Simulation summary

According to PBEsol+DMFT, the (001) surface of Mn3P (Cmcm) (8.6 Å film) (remark: not the ground state) has a largest lasting moment of a d shell in the paramagnet of 3.873 μB and a largest instantaneous moment of a d shell of 3.958 μB.
At the PBEsol+DMFT level, a neutral vacant Cu site ($\mathrm{Va_{Cu}}$) in CuGaRhTa (F-43m, #216) (32 atoms/cell) shows a largest lasting moment of a d shell in the paramagnet of 0.043 μB and a largest instantaneous moment of a d shell of 1.232 μB.
According to PBEsol+DMFT, Bi$_4$Ni$_4$Ti$_3$ (I-42m, #121) has a largest lasting moment of a d shell in the paramagnet of 0.072 μB and a largest instantaneous moment of a d shell of 1.646 μB.
According to PBEsol+DMFT, a Cr atom occupying a Mg lattice site ($\mathrm{Cr_{Mg}}$) (4-fold site) in low-pressure BMg$_3$N$_3$ (substituted fraction x = 1/18) has a largest lasting moment of a d shell in the paramagnet of 3.785 μB and a largest instantaneous moment of a d shell of 3.864 μB.